DFT results

compound  system  method  remark  Ru 3d5/2 core-level binding energy (CLBE, Fermi-level reference, aligned to one measured peak) [eV]  Ru 3d5/2 BE shift from the substrate signal [eV]
bare Ru(0001) surface  surface Ru atom (bonded to 9 Ru, and to Ta of the adsorbate; level with the adsorbate-free surface's top heavy atom) beside intact adsorbed Ta(NtBu)(NEt2)3, coverage 0.63 per nm²  RPBE ΔSCF on r2SCAN+rVV10 geometries  its lab check passed, but had no case like this  279.61  -0.39